Simulation summary

Crystal, Space group, Method, Calculated smallest direct gap [eV], Median energy of the optical transitions [eV]
barium zinc selenide Ba3ZnSe4, R-3c, B1WC, 2.780, 6.529